DFT results

With SCAN, we obtain for monoclinic Sn3Ag4In5 intermetallic in Cm an electronic density of states near the Fermi level (within about 0.4 eV) of 0.367 states/eV per atom.
Calculations on a 2D sheet of monoclinic titanium molybdenum vanadium telluride (TiMo2VTe8) in Pm (1 layer) with PBE+D3(BJ) yield a cleavage energy Ecl of 0.74 J/m2.